Simulation summary

| Compound | Symmetry | System | Functional | Remark | Result |
|---|---|---|---|---|---|
| ordered Sn₀.₂Si₀.₈C | R3m | +1.5% biaxial strain parallel to (101̄0), zero out-of-plane strain | PET-MAD-S 1.6 (machine-learned potential) | - | E_strain 8.003 meV/atom; average of the two in-plane principal stresses (tension taken as positive) 7.216 GPa |
| Co₃NiCu | R3m | under uniaxial strain of -0.8% in the [0001] direction | EAM (force field) | - | E_strain 0.574 meV/atom; σ (uniaxial, tension positive) -2.072 GPa |
| BST50 | Cm | +4.5% biaxial strain parallel to (001), zero out-of-plane strain | DFT-r2SCAN | - | E_strain 34.32 meV/atom; average of the two in-plane principal stresses (tension taken as positive) 8.203 GPa |
| zirconium tetraiodide | P4̄3m | -1% biaxial strain parallel to (001) | rev-vdW-DF2 | - | E_strain 0.412 meV/atom; average of the two in-plane principal stresses (tension taken as positive) -0.139 GPa |
| Ta₆Co₇ mu phase | - | +6.75% shear deformation between [112̄0] and [11̄00] | EAM (force field) | - | E_strain 11.76 meV/atom; shear stress τ 4.013 GPa |
| Ni₂CuAl₃ | Pm | +1.5% biaxial strain parallel to (100), zero out-of-plane strain | MACE-MPA-0 (machine-learned potential) | - | E_strain 4.945 meV/atom; average of the two in-plane principal stresses (tension taken as positive) 3.919 GPa |
| Li3N | P6/mmm | +1% biaxial strain in the (0001) plane, other dimensions held | SevenNet-l3i5+D3(BJ) (machine-learned potential) | - | E_strain 1.200 meV/atom; average of the two in-plane principal stresses (tension taken as positive) 1.777 GPa |
| Cd₃Zn₃S₅Se | P3m1 | under uniaxial strain of +3% in the [112̄0] direction | Stillinger-Weber (force field) | - | E_strain 6.570 meV/atom; σ (uniaxial, tension positive) 3.084 GPa |
| ordered PbS₀.₉Se₀.₁ | C2/m | under uniaxial strain of +4.5% in the [001] direction | DFT-r2SCAN | doubtful: the cell's symmetry or starting geometry may have kept it from a lower structure | E_strain 10.38 meV/atom; σ (uniaxial, tension positive) 2.814 GPa |
| zincblende copper(I) chloride | - | under uniaxial strain of -1% in the [001] direction | DFT-PBEsol | - | E_strain 0.127 meV/atom; σ (uniaxial, tension positive) -0.173 GPa |
| 1T-palladium ditelluride | - | -1% biaxial strain parallel to (0001) | MACE-MPA-0 (machine-learned potential) | - | E_strain 1.577 meV/atom; average of the two in-plane principal stresses (tension taken as positive) -0.994 GPa |
| GaB₅As₆ | Pmm2 | ε = -3% along [001], all other strain components zero | MACE-MPA-0 (machine-learned potential) | - | E_strain 8.835 meV/atom; σ (uniaxial, tension positive) -6.384 GPa |